When the reaction C2H3O2* + H2O → AcOH + OH* at a full inhibitor layer of acetic acid (bound by AcOH + OH* → C2H3O2* + H2O; 5.6 per nm²) on Cu2O(100) with 5.6 bridging OH per nm² (a model of copper's native oxide) (1.43 nm² cell, gas at 10 Pa) is calculated with transition-state theory on r²SCAN+rVV10 (remark: this method missed its lab check on layers' densities and losses; the reference surface relaxed to a lower form; the top comes before the co-reactant splits), the Arrhenius activation energy for reaction from the adsorbed state (250 °C) is 0.79 eV, the log10 of the prefactor of the reaction from the adsorbed state in s⁻¹ at 250 °C is 12.4, the log10[k(250 °C)/s⁻¹] for the adsorbed precursor state reacting is 4.8, the log10 of the back-reaction rate constant in s⁻¹ at 250 °C is 4.0 and the log10 of the fraction of impinging molecules that react at 250 °C is -8.1.
When the reaction MoCl5 → MoCl4* + Cl* at a full inhibitor layer of 1,2,4-triazole (bound by triazole → C2H3N3*; 2.7 per nm²), less one molecule per cell, on bare W(110) slab (at a gas pressure of 10 Pa, in a 1.48 nm² simulation cell) is calculated with transition-state theory on r²SCAN+rVV10 (remark: not checked against measurements; with estimated vibrations), the Arrhenius activation energy for reaction from the adsorbed state (400 °C) is 0.27 eV, the log10 of the prefactor of the reaction from the adsorbed state in s⁻¹ at 400 °C is 13.2, the log10[k(400 °C)/s⁻¹] for the adsorbed precursor state reacting is 11.2, the log10 of the back-reaction rate constant in s⁻¹ at 400 °C is 11.8 and the log10(forward TOF / s⁻¹) at 400 °C, without the back reaction is 4.1.